First-principles data

Within RPA@r2SCAN, tetragonal TaNb3Ru4 (I4/mmm) (remark: doubtful: the cell and its end members may not have kept one structure) is found to have a ΔH_mix relative to TaRu (P4/mmm) and NbRu (P4/mmm) of -29.78 meV/atom.